Computed values

At the r²SCAN+rVV10 level, a 2D sheet of BiAsSe3 in R3m (3 layers) shows an ionization energy of 5.69 eV.